Computed values

RPBE + transition-state theory with a kT/h prefactor predicts that an O-vacancy defect near the SiO$_2$–4H-SiC(11-20) interface (1.2 Å into the amorphous SiO2 from interface 1, total charge 0, reaction: Si-Si + H2 → Si-H + H-Si) (remark: one path at one site in one model; not checked against measurements) has an order of magnitude, log10(k/s⁻¹), of the forward rate with zero-point vibrational energy correction at 125 °C of -6.8, an order of magnitude, log10(k/s⁻¹), of the forward rate with zero-point vibrational energy correction at 400 °C of 1.5, a base-10 logarithm of the reverse rate constant (s⁻¹) including zero-point energy at 125 °C of -12.2 and a base-10 logarithm of the reverse rate constant (s⁻¹) including zero-point energy at 400 °C of -1.7.

HSE06 + transition-state theory with a kT/h prefactor gives a dangling bond of As3≡Ga• type near the In$_{0.5}$Ga$_{0.5}$As(110)/Al$_2$O$_3$ interface (1.2 Å into the In0.5Ga0.5As from interface 1, the upper (110) face of In0.5Ga0.5As against Al2O3, total charge 0, reaction: Ga-H → bare Ga + H in a nearby bond) (remark: one path at one site in one model; the bonds that change differ from those named; an end point may not be fully relaxed; not checked against measurements) an order of magnitude, log10(k/s⁻¹), of the forward rate with zero-point vibrational energy correction at 125 °C of -5.9, an order of magnitude, log10(k/s⁻¹), of the forward rate with zero-point vibrational energy correction at 400 °C of 2.0, a base-10 logarithm of the reverse rate constant (s⁻¹) including zero-point energy at 125 °C of 7.6 and a base-10 logarithm of the reverse rate constant (s⁻¹) including zero-point energy at 400 °C of 10.0.

r²SCAN+rVV10 + transition-state theory with a kT/h prefactor predicts that an O vacancy near the interface of SiO2 on Si(001) (1.3 Å into the amorphous SiO2 from interface 1, total charge 0, reaction: Si-Si + HF → Si-F + H-Si) (remark: one path at one site in one model; not checked against measurements) has an order of magnitude, log10(k/s⁻¹), of the forward rate with zero-point vibrational energy correction at 125 °C of -4.0, an order of magnitude, log10(k/s⁻¹), of the forward rate with zero-point vibrational energy correction at 400 °C of 3.2, a base-10 logarithm of the reverse rate constant (s⁻¹) including zero-point energy at 125 °C of -22.8 and a base-10 logarithm of the reverse rate constant (s⁻¹) including zero-point energy at 400 °C of -8.0.

HSE06 + transition-state theory with a kT/h prefactor predicts that Si$_4$O$_5$N$_2$/Si(001) interface with a nearby oxygen vacancy (1.3 Å into the Si from interface 2, total charge 0, reaction: Si-Si + H2 → Si-H + H-Si) (remark: one path at one site in one model; not checked against measurements) has an order of magnitude, log10(k/s⁻¹), of the forward rate with zero-point vibrational energy correction at 125 °C of 0.3, an order of magnitude, log10(k/s⁻¹), of the forward rate with zero-point vibrational energy correction at 400 °C of 5.7, a base-10 logarithm of the reverse rate constant (s⁻¹) including zero-point energy at 125 °C of -4.7 and a base-10 logarithm of the reverse rate constant (s⁻¹) including zero-point energy at 400 °C of 2.7.

r²SCAN+rVV10 + transition-state theory with a kT/h prefactor gives a regular bond between Hf and O near the interface of monoclinic HfO$_2$(001) on non-crystalline SiO$_2$ (0.1 Å into the monoclinic HfO2 from interface 2, total charge 0, reaction: among the atoms of Hf-O + H2, a step that breaks Si-O and H-H and forms Si-H, Si-O and O-H) (remark: one path at one site in one model; a more direct path may be much lower; not checked against measurements) an order of magnitude, log10(k/s⁻¹), of the forward rate with zero-point vibrational energy correction at 125 °C of -16.3, an order of magnitude, log10(k/s⁻¹), of the forward rate with zero-point vibrational energy correction at 400 °C of -4.2, a base-10 logarithm of the reverse rate constant (s⁻¹) including zero-point energy at 125 °C of 4.3 and a base-10 logarithm of the reverse rate constant (s⁻¹) including zero-point energy at 400 °C of 8.0.

RPBE + transition-state theory with a kT/h prefactor gives near-interface Si dangling bond (back bonds: 2 Si, 1 O) in Al$_2$O$_3$ on Si(001) (0.6 Å into the Si from interface 2, the lower (001) face of Si against Al2O3, total charge 0, reaction: Si-H + HF → Si-F + H2) (remark: one path at one site in one model; r2SCAN's zero-point terms may not suit the hybrids; not checked against measurements) an order of magnitude, log10(k/s⁻¹), of the forward rate with zero-point vibrational energy correction at 125 °C of 7.3, an order of magnitude, log10(k/s⁻¹), of the forward rate with zero-point vibrational energy correction at 400 °C of 9.8, a base-10 logarithm of the reverse rate constant (s⁻¹) including zero-point energy at 125 °C of -8.0 and a base-10 logarithm of the reverse rate constant (s⁻¹) including zero-point energy at 400 °C of 0.8.

HISS + transition-state theory with a kT/h prefactor gives a Ge dangling bond backed by two Si and one Ge near the interface of SiO$_2$ on relaxed Si$_{0.5}$Ge$_{0.5}$(001) (0.9 Å into the Si0.5Ge0.5 from interface 1, total charge 0, reaction: Ge-H → H in one of that atom's back bonds) (remark: one path at one site in one model; the same calculation in HSE06 missed its lab check) an order of magnitude, log10(k/s⁻¹), of the forward rate with zero-point vibrational energy correction at 125 °C of -9.5 and an order of magnitude, log10(k/s⁻¹), of the forward rate with zero-point vibrational energy correction at 400 °C of -0.1.

HSE06 + transition-state theory with a kT/h prefactor gives a regular Si-O bond adjacent to the HfSiO$_4$/Si(001) interface (0.1 Å into the Si from interface 1, the upper (001) face of Si against HfSiO4, total charge 0, reaction: among the atoms of Si-O + H2O, a step that breaks O-H and forms Si-O and O-H) (remark: one path at one site in one model; a more direct path may be much lower; not checked against measurements) an order of magnitude, log10(k/s⁻¹), of the forward rate with zero-point vibrational energy correction at 125 °C of -7.5, an order of magnitude, log10(k/s⁻¹), of the forward rate with zero-point vibrational energy correction at 400 °C of 1.1, a base-10 logarithm of the reverse rate constant (s⁻¹) including zero-point energy at 125 °C of 7.0 and a base-10 logarithm of the reverse rate constant (s⁻¹) including zero-point energy at 400 °C of 9.7.

r²SCAN + transition-state theory with a kT/h prefactor gives a non-defective Al-O bond near the Al$_2$SiO$_5$-on-GaN(0001) interface (1.1 Å into the amorphous Al2SiO5 from interface 2, the N face, (000-1), of GaN against Al2SiO5, total charge 0, reaction: Al-O + H2 → Al-H + H-O) (remark: one path at one site in one model; the bonds that change differ from those named; not checked against measurements) an order of magnitude, log10(k/s⁻¹), of the forward rate with zero-point vibrational energy correction at 125 °C of -3.9 and an order of magnitude, log10(k/s⁻¹), of the forward rate with zero-point vibrational energy correction at 400 °C of 3.2.

HSE06 + transition-state theory with a kT/h prefactor gives V_O near the SiO$_2$/relaxed Si$_{0.25}$Ge$_{0.75}$(001) interface (5.4 Å into the amorphous SiO2 from interface 1, total charge 0, reaction: Si-Si + H2 → Si-H + H-Si) (remark: one path at one site in one model; not checked against measurements) an order of magnitude, log10(k/s⁻¹), of the forward rate with zero-point vibrational energy correction at 125 °C of -14.9, an order of magnitude, log10(k/s⁻¹), of the forward rate with zero-point vibrational energy correction at 400 °C of -3.3, a base-10 logarithm of the reverse rate constant (s⁻¹) including zero-point energy at 125 °C of -27.3 and a base-10 logarithm of the reverse rate constant (s⁻¹) including zero-point energy at 400 °C of -10.6.

HSE06 + transition-state theory with a kT/h prefactor gives near-interface Si dangling bond (back bonds: 2 Si, 1 O) in HfO$_2$ on Si(001) (0.4 Å into the Si from interface 1, the upper (001) face of Si against HfO2, total charge 0, reaction: Si-H + H2O → Si-OH + H2) (remark: one path at one site in one model; the reactants have a lower arrangement; the start differs between HSE06 and r2SCAN; not checked against measurements) an order of magnitude, log10(k/s⁻¹), of the forward rate with zero-point vibrational energy correction at 125 °C of -5.2 and an order of magnitude, log10(k/s⁻¹), of the forward rate with zero-point vibrational energy correction at 400 °C of 2.5.

HISS + transition-state theory with a kT/h prefactor predicts that a Ge dangling bond (backed by three Ge) near the interface of HfO2 on Ge(001) (0.7 Å into the Ge from interface 2, the lower (001) face of Ge against HfO2, total charge 0, reaction: Ge-H + H2O → Ge-OH + H2) (remark: one path at one site in one model; may include a change elsewhere in the stack; not checked against measurements) has an order of magnitude, log10(k/s⁻¹), of the forward rate with zero-point vibrational energy correction at 125 °C of -7.1, an order of magnitude, log10(k/s⁻¹), of the forward rate with zero-point vibrational energy correction at 400 °C of 1.3, a base-10 logarithm of the reverse rate constant (s⁻¹) including zero-point energy at 125 °C of -9.1 and a base-10 logarithm of the reverse rate constant (s⁻¹) including zero-point energy at 400 °C of 0.1.

r²SCAN + transition-state theory with a kT/h prefactor gives a Si dangling bond (backed by three O) near the interface of nitrided SiO2 on Si0.75Ge0.25(110) strained to Si (6.1 Å into the amorphous SiO2 from interface 1, total charge 0, reaction: Si• + HF → Si-F + H) (remark: one path at one site in one model; the released atom ends up bonded, not free; the reactants have a lower arrangement; not checked against measurements) an order of magnitude, log10(k/s⁻¹), of the forward rate with zero-point vibrational energy correction at 125 °C of 4.2 and an order of magnitude, log10(k/s⁻¹), of the forward rate with zero-point vibrational energy correction at 400 °C of 8.0.

HSE06+D3(BJ) + transition-state theory with a kT/h prefactor gives an S vacancy near the interface of amorphous Al$_2$O$_3$ on monolayer MoS$_2$ (1.5 Å into the monolayer MoS2 from interface 2, total charge +1, reaction: H in the S vacancy → the vacancy + H on a nearby anion) (remark: one path at one site in one model; not checked against measurements) an order of magnitude, log10(k/s⁻¹), of the forward rate with zero-point vibrational energy correction at 125 °C of -8.0, an order of magnitude, log10(k/s⁻¹), of the forward rate with zero-point vibrational energy correction at 400 °C of 0.8, a base-10 logarithm of the reverse rate constant (s⁻¹) including zero-point energy at 125 °C of -23.5 and a base-10 logarithm of the reverse rate constant (s⁻¹) including zero-point energy at 400 °C of -8.4.

LC-ωPBE + transition-state theory with a kT/h prefactor gives regular silicon-oxygen bond near the interface of amorphous Al$_2$O$_3$ on amorphous SiO$_2$ (0.4 Å into the amorphous Al2O3 from interface 1, total charge 0, reaction: among the atoms of Si-O + a free H atom, a step that breaks Al-O, Al-O and Al-O and forms Al-O and O-H) (remark: one path at one site in one model; a more direct path may be much lower; not checked against measurements) an order of magnitude, log10(k/s⁻¹), of the forward rate with zero-point vibrational energy correction at 125 °C of -14.9, an order of magnitude, log10(k/s⁻¹), of the forward rate with zero-point vibrational energy correction at 400 °C of -3.3, a base-10 logarithm of the reverse rate constant (s⁻¹) including zero-point energy at 125 °C of 2.6 and a base-10 logarithm of the reverse rate constant (s⁻¹) including zero-point energy at 400 °C of 7.1.

r²SCAN + transition-state theory with a kT/h prefactor gives an As atom with a dangling bond and two back bonds to Ga near the boundary between Al$_2$O$_3$ and As-terminated (001) GaAs (0.7 Å into the GaAs from interface 1, the upper As-terminated (001) face of GaAs against Al2O3, total charge 0, reaction: among the atoms of As• + NH3, a step that breaks As-As, Al-N and N-H and forms As-N, As-H and Al-N) (remark: one path at one site in one model; a more direct path may be much lower; not checked against measurements) an order of magnitude, log10(k/s⁻¹), of the forward rate with zero-point vibrational energy correction at 125 °C of -17.0, an order of magnitude, log10(k/s⁻¹), of the forward rate with zero-point vibrational energy correction at 400 °C of -4.6, a base-10 logarithm of the reverse rate constant (s⁻¹) including zero-point energy at 125 °C of -9.4 and a base-10 logarithm of the reverse rate constant (s⁻¹) including zero-point energy at 400 °C of -0.1.

r²SCAN + transition-state theory with a kT/h prefactor gives an O vacancy in the near-interface region of SiO$_2$ on polar-face Al$_{0.25}$Ga$_{0.75}$N (1.1 Å into the amorphous SiO2 from interface 2, the N face, (000-1), of Al0.25Ga0.75N against SiO2, total charge 0, reaction: Si-Si + H2 → Si-H + H-Si) (remark: one path at one site in one model; not checked against measurements) an order of magnitude, log10(k/s⁻¹), of the forward rate with zero-point vibrational energy correction at 125 °C of -18.3, an order of magnitude, log10(k/s⁻¹), of the forward rate with zero-point vibrational energy correction at 400 °C of -5.3, a base-10 logarithm of the reverse rate constant (s⁻¹) including zero-point energy at 125 °C of -8.0 and a base-10 logarithm of the reverse rate constant (s⁻¹) including zero-point energy at 400 °C of 0.8.

HSE06 + transition-state theory with a kT/h prefactor predicts that a Si dangling bond (back-bonded to two Ge and one O) near the HfO$_2$/SiO$_2$/Si$_{0.75}$Ge$_{0.25}$(001) interface with Si$_{0.75}$Ge$_{0.25}$ strained to Si (0.4 Å into the Si0.75Ge0.25 from interface 4, the lower (001) face of Si0.75Ge0.25 against SiO2, total charge +1, reaction: Si-H → H in one of that atom's back bonds) (remark: one path at one site in one model; a carrier stays in the bands, so the reacting atoms have another charge; this method missed its lab check) has an order of magnitude, log10(k/s⁻¹), of the forward rate with zero-point vibrational energy correction at 125 °C of -11.4 and an order of magnitude, log10(k/s⁻¹), of the forward rate with zero-point vibrational energy correction at 400 °C of -1.3.

HISS + transition-state theory with a kT/h prefactor predicts that a missing O atom near the interface of noncrystalline SiO$_2$ with the β-Ga$_2$O$_3$(-201) surface (5.1 Å into the amorphous SiO2 from interface 1, total charge +1, reaction: Si-H-Si → Si-Si + H on a nearby anion) (remark: one path at one site in one model; not checked against measurements) has an order of magnitude, log10(k/s⁻¹), of the forward rate with zero-point vibrational energy correction at 125 °C of -19.9 and an order of magnitude, log10(k/s⁻¹), of the forward rate with zero-point vibrational energy correction at 400 °C of -6.2.

RPBE + transition-state theory with a kT/h prefactor gives a gallium dangling bond back-bonded to three nitrogen atoms near the interface of SiO$_2$ on polar GaN faces (0.7 Å into the GaN from interface 1, the Ga face, (0001), of GaN against SiO2, total charge 0, reaction: Ga• + H2S → Ga-SH + H) (remark: one path at one site in one model; a route with other bond changes is lower; the released atom ends up bonded, not free; more than one step, with one saddle converged; not checked against measurements) an order of magnitude, log10(k/s⁻¹), of the forward rate with zero-point vibrational energy correction at 125 °C of -5.5, an order of magnitude, log10(k/s⁻¹), of the forward rate with zero-point vibrational energy correction at 400 °C of 2.2, a base-10 logarithm of the reverse rate constant (s⁻¹) including zero-point energy at 125 °C of 4.1 and a base-10 logarithm of the reverse rate constant (s⁻¹) including zero-point energy at 400 °C of 7.9.

RPBE + transition-state theory with a kT/h prefactor predicts that the oxygen vacancy (V_O) close to the interface of SnO(001) with amorphous Al$_2$O$_3$ (2.7 Å into the amorphous Al2O3 from interface 1, total charge 0, reaction: the O vacancy + H2 → 2 H on its cations) (remark: one path at one site in one model; not checked against measurements) has an order of magnitude, log10(k/s⁻¹), of the forward rate with zero-point vibrational energy correction at 125 °C of 5.5 and an order of magnitude, log10(k/s⁻¹), of the forward rate with zero-point vibrational energy correction at 400 °C of 8.8.

HISS + transition-state theory with a kT/h prefactor gives an O vacancy near the interface of amorphous HfO$_2$ on monolayer MoS$_2$ (2.1 Å into the amorphous HfO2 from interface 1, total charge +2, reaction: H in the O vacancy + H on a nearby anion → the vacancy + H2) (remark: one path at one site in one model; not checked against measurements) an order of magnitude, log10(k/s⁻¹), of the forward rate with zero-point vibrational energy correction at 125 °C of 5.0, an order of magnitude, log10(k/s⁻¹), of the forward rate with zero-point vibrational energy correction at 400 °C of 8.5, a base-10 logarithm of the reverse rate constant (s⁻¹) including zero-point energy at 125 °C of 9.8 and a base-10 logarithm of the reverse rate constant (s⁻¹) including zero-point energy at 400 °C of 11.3.

HISS + transition-state theory with a kT/h prefactor predicts that a threefold-coordinated Ge atom with one dangling bond and three Ge neighbours, near the interface between GeO$_2$ and Ge(110) (0.9 Å into the Ge from interface 1, total charge 0, reaction: Ge• + H2 → Ge-H + H) (remark: one path at one site in one model; the released atom ends up bonded, not free; may include a change elsewhere in the stack; not checked against measurements) has an order of magnitude, log10(k/s⁻¹), of the forward rate with zero-point vibrational energy correction at 125 °C of -0.8, an order of magnitude, log10(k/s⁻¹), of the forward rate with zero-point vibrational energy correction at 400 °C of 5.0, a base-10 logarithm of the reverse rate constant (s⁻¹) including zero-point energy at 125 °C of 0.7 and a base-10 logarithm of the reverse rate constant (s⁻¹) including zero-point energy at 400 °C of 5.9.

HISS + transition-state theory with a kT/h prefactor gives a near-interface As dangling bond back-bonded to three Ga atoms in HfO$_2$/GaAs(110) (1.3 Å into the GaAs from interface 1, the upper (110) face of GaAs against HfO2, total charge +1, reaction: As-H + H in a bond of the channel → bare As + H2) (remark: one path at one site in one model; the bonds that change differ from those named; not checked against measurements) an order of magnitude, log10(k/s⁻¹), of the forward rate with zero-point vibrational energy correction at 125 °C of -14.8 and an order of magnitude, log10(k/s⁻¹), of the forward rate with zero-point vibrational energy correction at 400 °C of -3.3.